Simulation summary

When Al substituting for Ge in Co6SiGe2 [P-62m] (1 in 6) is calculated with r2SCAN+rVV10, the density of electronic states g(E) within roughly 0.4 eV on either side of the Fermi level is 0.806 states/eV per atom, the spin polarization ratio near the Fermi energy is -67.07 % and the highest spin moment of any atom is 1.431 Bohr magnetons.
When substitutional Zn on the In site (Zn(In)) (8-fold site) in Y3In4 [R-3] (substitution level 1/16) is calculated with DFT-PBEsol, the density of electronic states g(E) within roughly 0.4 eV on either side of the Fermi level is 0.635 states/eV per atom.
When substitutional Cd on the Nb site (Cd(Nb)) (site 3 of 3) in BaNb7O9 [P4/mmm] (with 14.3% cadmium) is calculated with LDA (VWN), the density of electronic states g(E) within roughly 0.4 eV on either side of the Fermi level is 0.341 states/eV per atom.
We ran r2SCAN+SOC on Sr8MgIn2 [Immm] and found that its density of electronic states g(E) within roughly 0.4 eV on either side of the Fermi level is 0.795 states/eV per atom.
We ran DFT-PBEsol on Pd9Te17N [R3m] and found that its density of electronic states g(E) within roughly 0.4 eV on either side of the Fermi level is 0.478 states/eV per atom.
We ran SOGGA on TiNiC [P-62m] and found that its density of electronic states g(E) within roughly 0.4 eV on either side of the Fermi level is 0.513 states/eV per atom.
We ran DFT-PBEsol on substitutional Pt on the Ru site (Pt(Ru)) in Mg3Ru2Ga3 [P-62m] (substitution level 1/6) and found that its density of electronic states g(E) within roughly 0.4 eV on either side of the Fermi level is 0.465 states/eV per atom.
We ran vdW-DF2 on a neutral vacant Cu site (Va(Cu)) in Ba2Cu2CoO2S2 [I4/mmm] (cell size N_atoms = 36) and found that its density of electronic states g(E) within roughly 0.4 eV on either side of the Fermi level is 0.575 states/eV per atom, its total spin moment ms of the cell is 9.423 Bohr magnetons and its highest spin moment of any atom is 1.968 Bohr magnetons.
When substitutional Bi on the Se site (Bi(Se)) (site 3 of 4) in TaMo3Se8 [P-6m2] (with 3.12% bismuth) is calculated with rev-vdW-DF2, the density of electronic states g(E) within roughly 0.4 eV on either side of the Fermi level is 0.312 states/eV per atom.
When substitutional Mg on the Ta site (Mg(Ta)) in A15 Ta3Sn (substitution level 1/24) is calculated with DFT-r2SCAN, the density of electronic states g(E) within roughly 0.4 eV on either side of the Fermi level is 0.788 states/eV per atom.
We ran DFT-r2SCAN on MoCrAs2P2 [Cm] and found that its density of electronic states g(E) within roughly 0.4 eV on either side of the Fermi level is 0.351 states/eV per atom and its E_mix (ref. MoCrAs4 and MoCrP4, both Cm) is 16.20 meV/atom.
When Ni2AuInSb [P3m1] is calculated with BEEF-vdW, the density of electronic states g(E) within roughly 0.4 eV on either side of the Fermi level is 0.475 states/eV per atom.
When substitutional Cd on the Al site (Cd(Al)) in Pt2CuAl [P4/mmm] (substitution level 1/8) is calculated with DFT-r2SCAN, the density of electronic states g(E) within roughly 0.4 eV on either side of the Fermi level is 0.225 states/eV per atom.
We ran DFT-r2SCAN on Sr2Rh4AgSb3 [P-4m2] and found that its density of electronic states g(E) within roughly 0.4 eV on either side of the Fermi level is 0.609 states/eV per atom.
We ran SCAN on Nb4WCr3N4 [Amm2] and found that its density of electronic states g(E) within roughly 0.4 eV on either side of the Fermi level is 0.348 states/eV per atom.
We ran DFT-PBEsol on Sn substituting for In in Ni9InSb2 [P4/mmm] (1 in 4) and found that its density of electronic states g(E) within roughly 0.4 eV on either side of the Fermi level is 0.648 states/eV per atom.